Simulation summary

DFT-r2SCAN run on Nd2O3 (space group C2/m) finished: net magnetic moment = 0.0 μB/atom
DFT-r2SCAN run on ScFeO3 (space group Amm2) (remark: not the ground state) finished: net magnetic moment = 1.0 μB/atom
BLYP run on CrS (space group P6_3/mmc) (remark: not the ground state) finished: net magnetic moment = 1.8 μB/atom
DFT-r2SCAN run on B2 CoHf finished: net magnetic moment = 0.5 μB/atom
DFT-PBEsol run on SnVAsO6 (space group P312) (remark: not the ground state) finished: net magnetic moment = 0.2 μB/atom
LDA+SOC run on VPt (space group Pm-3m) finished: net magnetic moment = 0.8 μB/atom
HISS run on Gd2Co2SiGe5 (space group Amm2) finished: net magnetic moment = 1.4 μB/atom
DFT (LDA) run on VFeO3 (space group R3c) (remark: doubtful) finished: net magnetic moment = 0.6 μB/atom; vs experimental value: VFeO3 (phase not stated): saturation moment per atom 0.03 μB (4.2 K, at 11 kG, weak net moment, vibrating coil magnetometer)